When a Ba substitutional on Sr in Ga$_5$Pd$_2$Sr in Immm (1/4 substitution) is calculated with DFT-r2SCAN, the cell length a is 4.156 angstrom, the unit-cell parameter b is 7.221 angstrom, the unit-cell edge length c is 10.13 angstrom, the mean dopant–neighbour distance over the 12 closest atoms is 3.424 angstrom and the relative variation of the volume per atom is 1.232 %.

We ran DFT-r2SCAN on As substituting for Ge in CaPtGe in P31m (1 in 9) and found that its cell length a is 7.104 angstrom, its unit-cell edge length c is 4.018 angstrom, its mean dopant–neighbour distance over the 4 closest atoms is 2.746 angstrom and its relative variation of the volume per atom is 0.098 %.

We ran DFT-r2SCAN on Ga6P3As2Sb in Pmm2 and found that its cell length a is 3.985 angstrom, its unit-cell parameter b is 3.985 angstrom and its unit-cell edge length c is 16.90 angstrom.

When ZnCdSSe in Pmm2 is calculated with DFT-r2SCAN, the cell length a is 4.050 angstrom, the unit-cell parameter b is 4.051 angstrom and the unit-cell edge length c is 17.48 angstrom.

When Al$_3$Pt$_2$Ru$_2$Ti in P4mm is calculated with DFT-r2SCAN, the cell length a is 3.096 angstrom, the unit-cell edge length c is 11.77 angstrom, the density ρ is 10.62 g/cm³, the mean nearest-neighbour distance is 2.593 angstrom and the minimum nearest-neighbour distance is 2.570 angstrom.

When SnAl$_3$Nb$_{12}$ in Pmmm is calculated with DFT-r2SCAN, the cell length a is 5.217 angstrom, the unit-cell parameter b is 5.233 angstrom and the unit-cell edge length c is 10.39 angstrom.

We ran DFT-r2SCAN on Ba4Hf3S10 in I4/mmm and found that its cell length a is 4.975 angstrom and its unit-cell edge length c is 35.56 angstrom.

When Ca substituting for Mg in MgNiIn5 in P4/mmm (1 in 4) is calculated with DFT-r2SCAN, the cell length a is 4.530 angstrom, the unit-cell edge length c is 7.573 angstrom, the mean dopant–neighbour distance over the 12 closest atoms is 3.259 angstrom and the relative variation of the volume per atom is 0.786 %.